First-principles data

| crystal | space group | theory | remark | energy of mixing from MnGaGe and MnAlGe in the P4/nmm structure [meV/atom] |
|---|---|---|---|---|
| GaAlMn2Ge2 | Imma, #74 | HSE | doubtful | 3.098 |